Computed values

compound, symmetry, method, result
orthorhombic SmAsS, Pnma, r2SCAN, elastic modulus c11 161 GPa; elastic modulus c12 39.7 GPa; elastic modulus c13 42.8 GPa; elastic modulus c22 176 GPa; elastic modulus c23 56.5 GPa; elastic modulus c33 161 GPa
YCuSnS3, P21/m, r2SCAN, elastic modulus c11 85.5 GPa; elastic modulus c12 14.7 GPa; elastic modulus c13 28.0 GPa; elastic modulus c22 99.4 GPa; elastic modulus c23 28.1 GPa; elastic modulus c33 68.5 GPa
rhombohedral RuInF6, R-3, r2SCAN, elastic modulus c11 58.2 GPa; elastic modulus c12 3.6 GPa; elastic modulus c13 34.1 GPa; elastic modulus c33 80.7 GPa; elastic modulus c44 46.4 GPa; elastic modulus c14 -22.6 GPa
triclinic CrMn2Pb2O9, P-1, r2SCAN+U, elastic modulus c45 -4.5 GPa; elastic modulus c46 3.6 GPa; elastic modulus c56 2.4 GPa
tetragonal Zn4Pt4Pd5, I4/m, r2SCAN, elastic modulus c11 226 GPa; elastic modulus c12 167 GPa; elastic modulus c13 171 GPa; elastic modulus c33 232 GPa; elastic modulus c44 79.9 GPa; elastic modulus c66 66.3 GPa
orthorhombic NiAgF3, Cmcm, r2SCAN+U, elastic modulus c44 28.3 GPa; elastic modulus c55 19.3 GPa; elastic modulus c66 16.9 GPa
Y3Mg2Ir2PtZn, Amm2, r2SCAN, elastic modulus c11 133 GPa; elastic modulus c12 89.4 GPa; elastic modulus c13 91.0 GPa; elastic modulus c22 147 GPa; elastic modulus c23 73.2 GPa; elastic modulus c33 139 GPa
Co2AsP, P21/m, r2SCAN, elastic modulus c11 328 GPa; elastic modulus c12 127 GPa; elastic modulus c13 116 GPa; elastic modulus c22 298 GPa; elastic modulus c23 116 GPa; elastic modulus c33 260 GPa
monoclinic SnCuLa2, P21/m, r2SCAN, elastic modulus c44 31.2 GPa; elastic modulus c55 15.9 GPa; elastic modulus c66 27.9 GPa; elastic modulus c15 -1.2 GPa; elastic modulus c25 -1.4 GPa; elastic modulus c35 -0.9 GPa
tetragonal Ga11ZnTi4, P4mm, r2SCAN, elastic modulus c11 220 GPa; elastic modulus c12 65.9 GPa; elastic modulus c13 59.0 GPa; elastic modulus c33 203 GPa; elastic modulus c44 66.4 GPa; elastic modulus c66 93.0 GPa
orthorhombic Ga2IrSc, Cmcm, r2SCAN, elastic modulus c11 219 GPa; elastic modulus c12 98.2 GPa; elastic modulus c13 127 GPa; elastic modulus c22 216 GPa; elastic modulus c23 97.9 GPa; elastic modulus c33 133 GPa
cubic SnAu, Fm-3m, r2SCAN, elastic modulus c11 155 GPa; elastic modulus c12 46.2 GPa; elastic modulus c44 0.7 GPa